{"compound": "aqueous reaction [Sb(OH)6]⁻ + C4H6O6 → [Sb(C4H4O6)(OH)4]⁻ + 2 H2O", "system": "ligand, in any protonation state: L-tartrate", "method": "ωB97M-V/SMD//B3LYP-D4 with 12 explicit outer waters", "remark": "not checked against measurements, and ωB97M-V/SMD's mean absolute error on binding constants is 2.5 log units", "decadic logarithm of K_eq at 25 °C": 8.0, "standard Gibbs free energy change for the reaction at 25 °C [kJ/mol]": -45.9}
{"compound": "aqueous-phase complexation reaction TaO(OH)3(H2O)2 + C6H9NO6 ⇌ Ta(C6H6NO6)(OH)2(H2O) + 3 H2O", "system": "ligand, in any protonation state: nitrilotriacetate", "method": "LC-ωPBE-D3(BJ)/SMD//B3LYP-D4 with no outer waters", "remark": "not checked against measurements, and ωB97M-V/SMD's mean absolute error on binding constants is 9.3 log units", "decadic logarithm of K_eq at 25 °C": 18.4}
{"compound": "the aqueous equilibrium [MoO4]²⁻ + C6H6O ⇌ [MoO3(C6H5O)(OH)]²⁻", "system": "ligand, in any protonation state: phenolate", "method": "r²SCAN-D4/SMD//B3LYP-D4 with 12 explicit outer waters", "remark": "not checked against measurements, and ωB97M-V/SMD's mean absolute error on binding constants is 2.5 log units", "decadic logarithm of K_eq at 25 °C": -6.1}
{"compound": "exchange equilibrium [Hf(OH)6]^2- + C6H5NO2 <=> [Hf(C6H4NO2)(OH)5]^2- + H2O in aqueous medium", "system": "ligand, in any protonation state: picolinate", "method": "r²SCAN-D4/SMD//B3LYP-D4 with no outer waters", "remark": "not checked against measurements, and ωB97M-V/SMD's mean absolute error on binding constants is 9.3 log units", "decadic logarithm of K_eq at 25 °C": 6.0}
{"compound": "aqueous equilibrium [Hf(OH)4(H2O)2] + C4H4O4 + H2O ⇌ [Hf(C4H2O4)(OH)2(H2O)5]", "system": "ligand, in any protonation state: maleate", "method": "ωB97M-V/SMD//B3LYP-D4 with no outer waters", "remark": "not checked against measurements, and ωB97M-V/SMD's mean absolute error on binding constants is 9.3 log units", "decadic logarithm of K_eq at 25 °C": 3.9, "standard Gibbs free energy change for the reaction at 25 °C [kJ/mol]": -22.3}
{"compound": "ligand exchange between [WO2(C2H3O2)(OH)2(H2O)]⁻ and C2H4O2 yielding [WO2(C2H3O2)2(OH)(H2O)]⁻ and H2O in aqueous solution", "system": "ligand, in any protonation state: acetate", "method": "ωB97M-V/C-PCM//B3LYP-D4 with no outer waters", "remark": "not checked against measurements, and ωB97M-V/SMD's mean absolute error on binding constants is 9.3 log units", "decadic logarithm of K_eq at 25 °C": -1.7}
{"compound": "the aqueous equilibrium [Sb(OH)6]⁻ + C3H4O4 ⇌ [Sb(C3H2O4)(OH)4]⁻ + 2 H2O", "system": "ligand, in any protonation state: malonate", "method": "LC-ωPBE-D3(BJ)/SMD//B3LYP-D4 with no outer waters", "remark": "not checked against measurements, and ωB97M-V/SMD's mean absolute error on binding constants is 9.3 log units", "decadic logarithm of K_eq at 25 °C": 6.7}
{"compound": "the aqueous equilibrium [WO2(HPO4)(OH)(H2O)2]⁻ + H3PO4 ⇌ [WO2(H2PO4)2(OH)(H2O)]⁻ + H2O", "system": "ligand, in any protonation state: phosphate", "method": "DLPNO-CCSD(T)/CBS//B3LYP-D4 plus ωB97M-V/SMD solvation with no outer waters", "remark": "not checked against measurements, and ωB97M-V/SMD's mean absolute error on binding constants is 9.3 log units", "decadic logarithm of K_eq at 25 °C": 6.7}
{"compound": "aqueous reaction [Sb(OH)4]⁻ + C6H8O7 → [Sb(C6H4O7)(H2O)2]⁻ + 2 H2O", "system": "ligand, in any protonation state: citrate", "method": "r²SCAN-D4/SMD//B3LYP-D4 with no outer waters", "remark": "not checked against measurements, and ωB97M-V/SMD's mean absolute error on binding constants is 9.3 log units", "decadic logarithm of K_eq at 25 °C": 14.2}
{"compound": "complexation reaction [Ti(C2O4)(OH)2(H2O)2] + C2H2O4 ⇌ [Ti(C2O4)2(H2O)3] + H2O in aqueous medium", "system": "ligand, in any protonation state: oxalate", "method": "PBE0-D3(BJ)/SMD//B3LYP-D4 with 12 explicit outer waters", "remark": "not checked against measurements, and ωB97M-V/SMD's mean absolute error on binding constants is 2.5 log units", "decadic logarithm of K_eq at 25 °C": 2.2}
{"compound": "complexation reaction [RuO(OH)4] + C2H4O2 ⇌ [RuO2(C2H3O2)(OH)(H2O)] + H2O in aqueous medium", "system": "ligand, in any protonation state: acetate", "method": "ωB97M-V/SMD//B3LYP-D4 with no outer waters", "remark": "not checked against measurements, and ωB97M-V/SMD's mean absolute error on binding constants is 9.3 log units", "decadic logarithm of K_eq at 25 °C": -3.6, "standard Gibbs free energy change for the reaction at 25 °C [kJ/mol]": 20.3}